DFT results

Within r2SCAN meta-GGA, Ni$_3$CuGe$_2$ (space group Imma, No. 74) is found to have a computed band-gap energy of 0.0 eV.
Within HSE06 hybrid DFT, Cs$_3$LaAc$_2$Te$_6$ (space group C2/m, No. 12) is found to have a computed band-gap energy of 2.4 eV.
Within HSE06 hybrid DFT, C10H10HgI2N4 (space group P-1) is found to have a computed band-gap energy of 2.4 eV.
Within r²SCAN+rVV10, C2H3N3O5SZn2 (space group Pnma) is found to have a computed band-gap energy of 5.0 eV.
Y4GeSeS2 (space group P2/m) was studied in HSE06 hybrid DFT, where its computed band-gap energy equals 0.0 eV.
Within HSE06 hybrid DFT, CaYAgSe$_3$ (space group C2/m, No. 12) is found to have a computed band-gap energy of 1.4 eV.
CdFe(SO$_4$)$_2$ (space group C2/m, No. 12) was studied in HSE06 hybrid DFT, where its computed band-gap energy equals 3.7 eV.
NaBaNiH$_3$ (space group P6$_3$/mmc, No. 194) was studied in HSE06 hybrid DFT, where its computed band-gap energy equals 2.0 eV.
Li4BeN2 (space group R-3m) was studied in HSE06 hybrid DFT, where its computed band-gap energy equals 3.0 eV.
Within r2SCAN meta-GGA, Mg$_{12}$Ga$_6$Sn (space group R-3, No. 148) is found to have a computed band-gap energy of 0.0 eV.
Within HSE06 hybrid DFT, Cs3RuCl6 (space group C2/m) is found to have a computed band-gap energy of 2.1 eV.
Within HSE06 hybrid DFT, CePu$_3$Br$_8$ (space group C2/m, No. 12) is found to have a computed band-gap energy of 0.0 eV.
Ra$_3$Gd$_2$MoO$_9$ (space group P-3m1, No. 164) was studied in HSE06 hybrid DFT, where its computed band-gap energy equals 3.1 eV.
RbKAs$_3$ (space group Fmmm, No. 69) was studied in HSE06 hybrid DFT, where its computed band-gap energy equals 0.8 eV.
AgZn$_2$AlS$_4$ (space group I-42m, No. 121) was studied in GW (G0W0 from r²SCAN), where its computed band-gap energy equals 3.4 eV.
Sr$_8$Pt$_2$Au$_3$ (space group Cmmm, No. 65) was studied in r2SCAN meta-GGA, where its computed band-gap energy equals 0.0 eV.
B6Co12Nd (space group R-3m) was studied in r2SCAN meta-GGA (remark: 4f levels left out), where its computed band-gap energy equals 0.0 eV.
Within HSE06 hybrid DFT, Fe$_2$V$_2$O$_7$ (space group C2/m, No. 12) is found to have a computed band-gap energy of 1.3 eV.
Within r²SCAN+rVV10, Cs$_2$SrMgI$_6$ (space group Fm-3m, No. 225) is found to have a computed band-gap energy of 3.7 eV.
Within r2SCAN meta-GGA, MgHfIrPt (space group I-4m2, No. 119) is found to have a computed band-gap energy of 0.0 eV.
Within HSE06 hybrid DFT, GaTa$_4$Te$_4$S$_4$ (space group F-43m, No. 216) is found to have a computed band-gap energy of 0.5 eV.
SrFeO$_2$Cl (space group C2/m, No. 12) was studied in HSE06 hybrid DFT, where its computed band-gap energy equals 3.7 eV.
Fe$_8$RuS$_8$ (space group Fm-3m, No. 225) was studied in HSE06 hybrid DFT, where its computed band-gap energy equals 0.9 eV.
C9H11Cl3N2O5 (space group P-1) was studied in HSE06 hybrid DFT, where its computed band-gap energy equals 3.8 eV.
Within HSE06 hybrid DFT, Fe$_3$Rh$_2$Pd$_3$ (space group Pmmm, No. 47) is found to have a computed band-gap energy of 0.0 eV.
TeSO$_5$ (space group P-1, No. 2) was studied in HSE06 hybrid DFT, where its computed band-gap energy equals 5.0 eV.
Na$_2$SbO(OH)$_5$ (space group P-1, No. 2) was studied in HSE06 hybrid DFT, where its computed band-gap energy equals 5.3 eV.
Within r2SCAN meta-GGA, Ca3Au2Sn (space group P4/mmm) is found to have a computed band-gap energy of 0.0 eV.
CsCl-type CsBr (space group Pm-3m) was studied in HSE06 hybrid DFT, where its computed band-gap energy equals 5.8 eV. Experimentally, CsBr (Pm-3m) has a band gap of 7.3 eV (CsCl type, mostly low-temperature values).
Within HSE06 hybrid DFT, Rb$_4$Y$_3$PuTe$_8$ (space group R-3m, No. 166) is found to have a computed band-gap energy of 1.9 eV.
Hf$_3$NiSi$_3$ (space group C2/m, No. 12) was studied in HSE06 hybrid DFT, where its computed band-gap energy equals 0.0 eV.
Within HSE06 hybrid DFT, CuZr$_2$S$_4$ (space group Fd-3m, No. 227) is found to have a computed band-gap energy of 0.0 eV.